[HSE06 on r2SCAN geometries] amorphous InGaZnO4 (cooled at 270 K/ps), O atom (bonded to 2 In and 2 Zn; 3.97 Å from the defect) at interstitial H (charge -1; as a hydroxyl; nearest metals Ga at 2.4 Å, In at 2.5 Å, Zn at 2.6 Å, In at 2.7 Å and Zn at 2.7 Å) (remark: such values missed their lab check; a learned potential made the glass; it may ionize in a larger cell; metals trap two of the electrons, and in HSE06 such forms are almost never as stable as charge +1; includes a lasting rearrangement of the glass): C_Q(¹⁷O) = 2.72 MHz